Simulation summary

1. ordered In0.75Ga0.25Se, freestanding sheet, +1.2% uniaxial strain in its plane, at right angles to a shortest lattice vector: HSE06@PBE (remark: doubtful) electron affinity 4.35 eV
2. ordered Sn0.75Ge0.25S2, freestanding sheet, +2% uniaxial strain along a shortest lattice vector: r²SCAN electron affinity 5.56 eV
3. W2Se3S, sheet: GGA-PBE (remark: doubtful) electron affinity 3.69 eV
4. SnSb2Te4, sheet, +6% uniaxial strain in its plane, at right angles to a shortest lattice vector: LDA electron affinity 5.00 eV
5. HfSSe, freestanding sheet: GGA-PBEsol electron affinity 5.06 eV
6. MnCl2, freestanding sheet: GGA-PBE (remark: not the ground state) electron affinity 4.59 eV
7. CdF2, sheet, +1.6% uniaxial strain along a shortest lattice vector: RPBE electron affinity 4.61 eV
8. InS, freestanding sheet, +1.6% uniaxial strain in its plane, at right angles to a shortest lattice vector: HSE06 electron affinity 4.37 eV
9. In3GaS4, sheet: HSE06@PBE (remark: doubtful) electron affinity 4.16 eV
10. ordered WS1.5Se0.5, freestanding sheet, +1.5% uniaxial strain along a shortest lattice vector: r²SCAN (remark: doubtful) electron affinity 3.63 eV
11. BiInTe3, sheet: GGA-PBEsol (remark: doubtful) electron affinity 4.12 eV
12. ordered W0.5Mo0.5S2, freestanding sheet, -1.5% uniaxial strain in its plane, at right angles to a shortest lattice vector: GGA-PBE electron affinity 4.06 eV
13. SnO, freestanding sheet, +4% uniaxial strain in its plane, at right angles to a shortest lattice vector: WC electron affinity 3.03 eV
14. WTe2, freestanding sheet, -0.8% uniaxial strain in its plane, at right angles to a shortest lattice vector: PW91 electron affinity 3.68 eV
15. ZrSSe, freestanding sheet, on the lattice of PtSSe: GGA-PBE electron affinity 5.22 eV
16. ordered W0.5Mo0.5Se2, freestanding sheet: revTPSS electron affinity 3.66 eV